Simulation summary

r2SCAN run on TaNbO5 [P2/m], As substituting for O (site 5 of 6), 10% As (remark: doubtful) finished: total spin moment ms of the cell = 0.143 μ_B, maximum local spin moment = 0.058 μ_B
MS2 run on BiMg2Rb2Sb [P4mm, no. 99], Na substituting for Mg, site fraction 1/8 (remark: doubtful) finished: total spin moment ms of the cell = 0.232 μ_B, maximum local spin moment = 0.066 μ_B
PBE0 run on Cl3Cs2F3Pt [Fmm2, no. 42], neutral Cl antisite on the Pt site, periodic cell with 36 atoms finished: total spin moment ms of the cell = 1 μ_B
LDA run on α-Li3N, neutral vacant N site, periodic cell with 32 atoms (remark: doubtful) finished: total spin moment ms of the cell = 0.157 μ_B, maximum local spin moment = 0.009 μ_B